First-principles data

## hexagonal NaGeAs (P63mc)
r²SCAN+D3(BJ) results
computed min. direct gap: 0.953 eV

## rhombohedral Mg2GaBiO6 (R3), biaxial ε_∥ = -3%, (10-10) plane
PBEsol results
computed min. direct gap: 1.593 eV

## anatase hafnium(IV) oxide (I41/amd), under 12 GPa
r²SCAN0 results
computed min. direct gap: 7.651 eV
experiment: HfO2 (phase not stated) at ambient pressure: smallest direct gap = 5.9 eV

## B4P2AsSb (Pmm2), at 15 GPa
AM05 results
computed min. direct gap: 0.698 eV